Simulation summary

Compound  Space group  Case  Functional  Work function [eV]
tetragonal YCo₂Ge₂ (001) surface  I4/mmm, #139  spin-paired calculation  r2SCAN  2.8
monoclinic Ho₂Al₃Si₂ (111) surface  C2/m, #12  -  r2SCAN  4.2
hexagonal WNiP₂ (0001) surface  P6₃/mmc, #194  spin-paired calculation  r2SCAN  4.5
SnGe  F-43m  (110) surface  r2SCAN+rVV10  4.7
Zr2GeN  P63/mmc  (21-30) surface  PBEsol  3.3
tetragonal Mo₂NiP (110) surface  I4̄2m, #121  spin-paired calculation  r2SCAN  4.4
rhombohedral Nb₆Cu₇ (101̄4) surface  R3̄m, #166  -  r2SCAN  4.0
orthorhombic V₅AlC₂ (013) surface  Immm, #71  -  r2SCAN  3.9
orthorhombic Ca₃Zn₃Ga₂ (010) surface  Cmcm, #63  -  r2SCAN  2.6
orthorhombic ZrWSi (210) surface  Pnma, #62  -  r2SCAN  4.4
monoclinic NiGeSb (101̄) surface  P2₁/c, #14  spin-paired calculation  r2SCAN+rVV10  4.7
orthorhombic NiVTe₂ (010) surface  Pmna, #53  -  r2SCAN+rVV10  4.7